## BaIrGe (space group No. 129), arsenic incorporated on the germanium sublattice, 1/16 substitution
PET-MAD-S 1.6 (machine-learned potential) results
substitutional energy: -0.2 eV

## NbWIrO9 (space group No. 143), chlorine incorporated on the oxygen sublattice (next to 1 Ir and 1 W), 1/27 substitution
DFT-PBEsol results
substitutional energy: 0.6 eV

## Mn2CoAl (space group No. 216), lead incorporated on the aluminum sublattice, 1/8 substitution
BEEF-vdW results
remark: doubtful: it includes the strain energy of another functional's geometry
substitutional energy: 2.3 eV

## BiSb5Te9 (space group P3m1), Sn substituting for Bi, 1 in 4
rVV10 results
substitutional energy: 0.1 eV